Calculated properties

TiSiC2 [P3m1], biaxial ε_∥ = -1.2%, (0001) plane by LDA -> hole effective mass (harmonic mean over directions) 0.795 m0, strain energy per atom 3.240 meV/atom, average in-plane stress (tensile positive) -3.927 GPa
TiHfAl4O10 [Amm2], biaxial ε_∥ = -1.2%, (001) plane by PBEsol -> hole effective mass (harmonic mean over directions) 0.994 m0, strain energy per atom 3.852 meV/atom, average in-plane stress (tensile positive) -4.593 GPa
AuCu3O2 [R-3m], at 2.5 GPa by WC -> hole effective mass (harmonic mean over directions) 1.148 m0
rutile MgF2 [P42/mnm], +0.8% [110] uniaxial strain by vdW-DF-C09 -> hole effective mass (harmonic mean over directions) 3.040 m0, strain energy per atom 0.435 meV/atom, applied uniaxial stress (σ > 0 for tension) 1.542 GPa
ZnCdSe2 [P63mc] by PBEsol -> hole effective mass (harmonic mean over directions) 0.186 m0
BiSbS3, 2D form by PBE -> hole effective mass (harmonic mean over directions) 0.700 m0
TiGeSi2O8 [Immm], biaxial ε_∥ = +1%, (100) plane by rSCAN -> hole effective mass (harmonic mean over directions) 1.545 m0, strain energy per atom 2.370 meV/atom, average in-plane stress (tensile positive) 4.669 GPa
Ti2HfPb3O9 [Cmmm] by PBEsol (remark: doubtful) -> hole effective mass (harmonic mean over directions) 0.452 m0
stishovite (SiO2) [P42/mnm] by optB88-vdW -> hole effective mass (harmonic mean over directions) 1.282 m0
β-NaFeO2-type MgSiN2, biaxial ε_∥ = +1%, (010) plane by LDA -> hole effective mass (harmonic mean over directions) 1.341 m0, strain energy per atom 1.991 meV/atom, average in-plane stress (tensile positive) 3.018 GPa
GeSi4C5 [I-4] by PBE -> hole effective mass (harmonic mean over directions) 0.471 m0
ZnNaHBr2 [Pmmm] by PBEsol -> hole effective mass (harmonic mean over directions) 0.793 m0
PbSnCaCl6 [P312], biaxial ε_∥ = +2.4%, (0001) plane by PBE -> hole effective mass (harmonic mean over directions) 0.836 m0
Al2GaScN4 [Cm], -4.5% [010] uniaxial strain by PBE -> hole effective mass (harmonic mean over directions) 1.101 m0, strain energy per atom 20.08 meV/atom, applied uniaxial stress (σ > 0 for tension) -12.31 GPa
HgZn5Se6 [Pm] by LDA -> hole effective mass (harmonic mean over directions) 0.189 m0
B3PAsSb [Imm2] by PBEsol -> hole effective mass (harmonic mean over directions) 0.239 m0
HgSO4 [F-43m], P = 8 GPa by PBEsol -> hole effective mass (harmonic mean over directions) 4.211 m0
AlGa5P4As2 [Cm] by PBE -> hole effective mass (harmonic mean over directions) 0.195 m0
Mg2GeZnO4 [P4mm] by AM05 -> hole effective mass (harmonic mean over directions) 1.479 m0
La2YAlO6 [Fm-3m] by PBEsol (remark: doubtful) -> hole effective mass (harmonic mean over directions) 1.091 m0
CdInGaO4 [Imma], -1.5% biaxial strain in the (100) plane by LDA -> hole effective mass (harmonic mean over directions) 1.276 m0
MgGeO2 [P4/nmm] by PBE (remark: doubtful) -> hole effective mass (harmonic mean over directions) 1.346 m0
SnSrS3 [R3m] by rev-vdW-DF2 -> hole effective mass (harmonic mean over directions) 1.254 m0
PbSrF4 [R-3m], biaxial ε_∥ = +2%, (0001) plane by PBE (remark: doubtful) -> hole effective mass (harmonic mean over directions) 6.258 m0